| crystal | symmetry | system | theory | remark | result |
|---|---|---|---|---|---|
| Ca7Y | #225 | - | r2SCAN | - | total magnetic moment per atom 0.00 Bohr magnetons per atom |
| NaSb(PO4)2 | #12 | - | r2SCAN | - | m*h (19° off [101]) 1.5 m0; mh* along b 1.9 m0; m*h (14° off [10−1]) 18 m0 |
| PdGa2Al8 | #12 | - | r2SCAN | - | ratio of absorption cross-section to particle volume for a small sphere suspended in water at wavelengths of 400 to 700 nm 5.0 μm²/μm³; ratio of absorption cross-section to particle volume for a small sphere suspended in water at wavelengths of 700 to 1350 nm 1.3 μm²/μm³ |
| RhSbF6 | Fm-3m | - | r2SCAN | - | occupation n_2p per F atom 5.6; DOS-weighted average of E − E_VBM over occupied F 2p states -4.44 eV |
| CeGdH2Br4 | #187 | 155Gd Mössbauer spectrum | r2SCAN+rVV10 | - | Gd Mössbauer isomer shift with respect to a source in SmPd3 0.63 mm/s; Gd quadrupole coupling constant 4.33 mm/s; principal EFG component Vzz at the Gd site 9.83 ×10²¹ V/m²; Gd-site field-gradient asymmetry parameter 0.06 |
| RuIr | P-6m2 | - | r2SCAN | - | wavelength of the dip in reflectivity 660 nm; R_min at the reflectivity dip 66 % |
| K2LiMn(CO3)(PO4) | #11 | - | r2SCAN+U | - | total magnetic moment per atom 0.00 Bohr magnetons per atom |
| Y6Al2Sb | #71 | - | r2SCAN | - | heat of formation -0.48 eV per atom |
| IrHCl6 | #12 | - | r2SCAN+rVV10 | - | average Bader volume of Ir 13.5 Å^3; average Bader volume of H 2.4 Å^3; average Bader volume of Cl 26.1 Å^3 |
| K2TbScTe4 | #10 | - | HSE06 | 4f levels left out | theoretical E_gap 1.68 eV |
| Nb2Ni9Ag | P4/mmm | - | r2SCAN | - | ρλ product along the least favorable axis 58.3 ×10⁻¹⁶ Ω m² |
| Ca16Mg12Al | Cm | - | r2SCAN | - | avg. Bader charge (Ca) 1.11 e; avg. Bader charge (Mg) -1.26 e; avg. Bader charge (Al) -2.76 e |